First-principles data

We ran PBEsol (partly with r2SCAN force constants) + T-matrix and Boltzmann transport on Sb on C's site in 3C-SiC in F-43m (charge +1, no free-carrier scattering, 1e20 defects/cm³) (remark: the same calculation in r2SCAN missed its lab check on dopants that give free carriers; may not be converged in the phonon mesh) and found that its lattice thermal conductivity κL at room temperature in the mass-only approximation for defect scattering is 178 W/mK.